First-principles data

PET-OMAD-S (machine-learned potential) run on La8Al2Ge [C2/m], (001) surface, 13.4 Å film finished: surface energy = 0.69 J/m2
PBEsol run on Ti3RhZn2 [P4mm] finished: density of states within about 0.4 eV of the Fermi level = 0.770 states/eV per atom
r2SCAN+D4 run on Al6P2As3Sb [P3m1], Se substituting for As (SeAs) (site 3 of 3), 1 out of 12 finished: substitution energy = 0.66 eV
HSE06 run on LaRh2Zn5 [Immm], Ga substituting for Zn (GaZn) (9-fold site), 1 out of 20 finished: substitution energy = -0.43 eV